Computed values

Within PBEsol on HSE06 geometries, an O vacancy (charge +2; 3.1 Å into the amorphous Al2O3 from the interface; nearest its centre are O at 1.2 Å, Al at 1.7 Å and Al at 1.9 Å) in a stack of amorphous HfO2/amorphous Al2O3 heterostructure (remark: atoms' shifts narrowly missed their lab check; one small model of the interface; atoms move off their sites; the defect has rebonded away from its first site) is found to have a change in initial-state Al 2p binding energy caused by the defect at one atom 3.0 Å from its centre of 0.81 eV, a change in initial-state Al 2p binding energy caused by the defect at one atom 3.3 Å from its centre of 0.33 eV, a change in initial-state O 1s binding energy caused by the defect at one atom 3.5 Å from its centre of 1.28 eV and a change in initial-state O 1s binding energy caused by the defect at one atom 3.6 Å from its centre of 0.28 eV.